DFT results

At the r2SCAN+rVV10 level, the (11-2) surface of C3H6N7NaO2 [C2/c] (H (out of CH2NO2) termination above N (out of HN2), N, C (out of CN2), CN, 2 N (out of CN2), HN (out of HN2), CNO (out of CH2NO2), Na2H5 (out of Na2H6), CH2NO2, HN2, N, CN2, CN, CN, CN2, N, HN2, CH2NO2 and Na2H6, from the bulk band edges) shows a CBM depth below vacuum of 2.59 eV.

According to r2SCAN+rVV10, the (110) surface of Ba9La2S12 [C2/m] (ending in S over Ba, S, Ba, S and Ba, from the bulk band edges) has a CBM depth below vacuum of 2.29 eV.